{"compound": "cyclo[CCCHCHCHCH]* + O* → cyclo[CCCCHCHCH]* + OH* on Mo(321)", "method": "RPBE//rev-vdW-DF2", "remark": "not checked against measurements", "reaction energy at infinite separation of the adsorbed species [eV]": 0.63}
{"compound": "surface reaction CHC(ads) → CH(ads) + C(ads) on iodine-covered Ru(0001) (5.9 I atoms/nm²)", "system": "1.02 nm² surface supercell", "method": "rev-vdW-DF2", "remark": "not checked against measurements", "reaction energy at infinite separation of the adsorbed species [eV]": -0.31}